LDA predicts that Li5AgCl6 (space group C2/m) (-2% biaxial strain in the (010) plane) has an E_strain of 3.626 meV atom⁻¹ and a mean in-plane stress (negative in compression) of -1.691 GPa.

PBEsol predicts that ordered Sn₀.₂₅Ge₀.₅Si₀.₂₅O₂ (space group Cmmm) (-1% uniaxial strain along [100]) has an E_strain of 1.413 meV atom⁻¹ and a uniaxial stress (+ tensile, − compressive) of -4.204 GPa.